Task: estimate the r2SCAN result for TiRhCuAl [F-43m].
Answer: E_f -0.68 eV per atom

Task: estimate the r2SCAN+D3(BJ) result for TiF2Cl2 [P2/c] (at 4.5 GPa).
Answer: mean atomic volume 16.5 Å3/atom

Task: estimate the rigid-ion Morse (force field) result for CaZrGe2O7 [C2].
Answer: maximum zone-centre phonon frequency ω_max of the modelled cell 975.9 cm^-1

Q: What does HISS give for ordered Ti4FeZn0.5Cd0.5 [I4/mmm] (-0.75% [001] uniaxial strain)?
A: The calculated band gap E_g is 0.00 eV.

Task: estimate the rMS-RPBEl result for HfZrTa2Si2 [Cm].
Answer: E_f -0.62 eV per atom

Q: What does rMS-RPBEl give for AgCuAl2O4 [P-6m2] ((0001) in-plane biaxial strain of +1%)?
A: The calculated band gap E_g is 1.14 eV.

Q: What does HSE06 give for InGa2P2As [I-4m2] (P = 2 GPa)?
A: The calculated band gap E_g is 1.75 eV.

Q: What does PBEsol give for potassium nitrate-III ((10-10) in-plane biaxial strain of -0.5%)?
A: The m_h* (harmonic average over directions) is 3.364 m₀, the elastic strain energy is 0.223 meV/atom and the ⟨σ_∥⟩ (tension positive) is -0.138 GPa.

Q: What does AM05 give for BeZn4Se2Te3 [Cm] (remark: doubtful: it includes the strain energy of another functional's geometry)?
A: The E_f is -0.49 eV per atom.

Q: What does r2SCAN+rVV10 give for Ta2Pd [P4/nmm]?
A: The mean atomic volume is 16.8 Å3/atom.

Task: estimate the LDA result for GaAl4As4Sb [Imm2] (on the lattice of InAl4As4Sb).
Answer: calculated minimum direct band gap 0.867 eV

Task: estimate the LDA result for Rb3TeF [Pm-3m] (ε_biax = +3% in the (001) plane, all other strains zero) (remark: without LO-TO splitting).
Answer: highest optical phonon frequency at Γ 212 cm^-1

Q: What does DD-r2SCANH+SOC give for Cu2ZnI2Cl2 [Cmm2]?
A: The calculated band gap E_g is 3.75 eV.

Task: estimate the r2SCAN result for Ag2CdGeSe3S [Cm].
Answer: m_h* (harmonic average over directions) 0.215 m₀, maximum zone-centre phonon frequency ω_max of the modelled cell 346.8 cm^-1 and alloy formation enthalpy from the I-42m parent compounds Ag2CdGeS4 and Ag2CdGeSe4 1.494 meV/atom

Task: estimate the r2SCAN result for ScPt5P [P4/mmm].
Answer: electrical resistivity at 300 K 16.4 μΩ·cm

Task: estimate the PBEsol result for ordered RuRh2In2.5Ga0.5 [I4mm].
Answer: mean atomic volume 15.7 Å3/atom